At the rev-vdW-DF2 with HSE06 band edges level, the Sc_Zr defect in monoclinic ZrO2 (P21/c) (with the pure elements as reservoirs) (remark: not checked against measurements) shows an energy of defect formation with the Fermi level at the gap centre of 0.75 eV and an equilibrium charge state for a mid-gap Fermi level of -1 e.
According to DFT-HSE06, the H_Se defect in monoclinic As2Se3 (C2/m) (on the 4i site with 3 As neighbours at a mean 2.64 Å, with the pure elements as reservoirs) (remark: not checked against measurements) has an energy of defect formation with the Fermi level at the gap centre of 0.57 eV, an equilibrium charge state for a mid-gap Fermi level of 1 e, a defect formation energy at the valence band maximum (q = +1) of 0.06 eV and a defect formation energy at the valence band maximum (q = -1) of 1.18 eV.